Calculated properties

[DFT-r2SCAN] a-In–Ga–Zn–O with cation ratio In:Ga:Zn = 2:1:2, O atom (bonded to 2 In and 2 Zn at 1.99 to 2.18 Å), non-defective cell, melt-quench realization 1 (remark: such values missed their lab check; a learned potential made the glass): C_Q(¹⁷O) = -2.20 MHz, asymmetry parameter of the nuclear quadrupole interaction = 0.52
[rev-vdW-DF2//r2SCAN+rVV10] fluorinated bixbyite Y2O3(111), with 3.1 F per nm², reaction Y* + 3 F* + Hacac(g) → Y vacancy + YF2(acac)(g) + HF(g) at a top Y atom (originally bonded to 3 O and 3 F), 1.94 nm² cell (remark: r2SCAN+rVV10 missed its lab check on which materials etch): overall reaction energy per atom removed = 7.12 eV
[rev-vdW-DF2] cluster of 6 Au atoms on freestanding single-layer MoS2 with one S vacancy per 16 top-layer S sites, lowest-energy isomer identified, without surface reaction (remark: the same calculation in r2SCAN+rVV10 missed its lab check): excess energy per atom relative to the bulk metal = 0.92 eV, Eb = (E_slab + n E_atom − E_cluster/slab)/n = 2.45 eV
[DD-RSH-CAM] 2H-tungsten disulfide, Fe interstitial: minimum Fe–S interatomic distance in charge state +2 = 2.45 Å, minimum Fe–S interatomic distance in charge state +1 = 2.18 Å, minimum Fe–S interatomic distance in charge state 0 = 2.19 Å
[r2SCAN+rVV10] amorphous Al2O3 with 7.2 F per nm², C atom (in CH3; bonded to 3 H, and to Al of the surface) of reacted AlMe3 (split into C2H6Al (on F) and CH3 (on Al)), coverage 0.90 per nm² (remark: one small patch, and a learned potential made the glass; the surface is metastable, as it has a lower form; other products may be lower): d_C-H = 1.09 Å, r(C_ads–Al_surf) = 1.93 Å, height above the topmost non-hydrogen atom of the adsorbate-free surface = 0.7 Å
[ωB97M-V/SMD//B3LYP-D4] fourth transition state in the aqueous cleavage of the Si-O bond of Si(NH2)2(OH)-OSiH3 (a cluster model of silicon oxynitride) by HF2⁻, 3 further explicit waters, etchant at 1 mol/L, associative path; at this point: Si-O breaks: Si–O(leaving group) Wiberg bond index = 0.09, net atomic charge of the silicon centre from intrinsic atomic orbitals = 1.88 e, charge of the departing O atom in the intrinsic atomic orbital basis = -1.11 e
[ωB97M-V/SMD//B3LYP-D4] the second transition state in the aqueous cleavage of the Si-H bond of Si(OH)3-H by F⁻, 3 further explicit waters, etchant at 1 mol/L, associative path; at this point: Si-H breaks: Si–H(leaving group) Wiberg bond index = 0.18, net atomic charge of the silicon centre from intrinsic atomic orbitals = 1.90 e, charge of the departing H atom in the intrinsic atomic orbital basis = -0.44 e
[TASK on r2SCAN geometries] β-Ga2O3 (C2/m) with Ge on 4.17% of the Ga sites (1.6×10²¹ cm⁻³), periodic array of neutral dopants, site beside 4 O, at the undoped r2SCAN lattice, site symmetry m, no spin-orbit coupling (remark: the same calculation in HSE06 missed its lab check; another form is close in energy, and other methods may prefer it): computed electron-induced band gap change in the pristine host (jellium model, equal carrier density) = -0.056 eV, shift of the absorption edge to higher energy in the dopant-free host with the same number of extra electrons in jellium = 1.247 eV, electron optical mass in the jellium-doped pure host at equal carrier density = 0.490 m₀, unscreened plasma energy Ep of the undoped host with an equal conduction-electron density on a uniform positive background = 2.11 eV
[PBE0-D3(BJ)//ωB97X-D3(BJ)] gas-phase dissociative ionization e⁻ + GeMe3(OiPr) → GeMe3⁺ + OiPr + 2 e⁻ (remark: not checked against measurements): thermodynamic energy threshold E_thr at 0 K = 10.13 eV
[r2SCAN+rVV10] freestanding HfO2 membrane with (110) faces and 2 cation layers, derived from the tetragonal P42/nmc polymorph, symmetry-restricted bare slab, Miller indices for a 3.6 × 3.6 × 5.2 Å cell (remark: not checked against measurements; keeps its phase only while its symmetry is held; the k-mesh can miss a band edge): energy from the valence band maximum to the vacuum level (average of both surfaces) = 6.15 eV, Eea averaged over the two sides = 3.88 eV, computed energy band gap (counting any surface states) = 2.3 eV
[ωB97M-V//ωB97X-D3(BJ)] gas-phase dissociative electron attachment e⁻ + GeEt2 → GeEt⁻ + C2H5 (remark: not checked against measurements): thermodynamic energy threshold E_thr at 0 K = 1.78 eV
[r2SCAN+rVV10//rev-vdW-DF2] the reaction Ru(tmm)(CO)* → Ru(CO)* + tmm* on Ru(10-15), tmm: trimethylenemethane (remark: this method puts whole depositions too far uphill): ΔE_rxn (species adsorbed separately) = 0.02 eV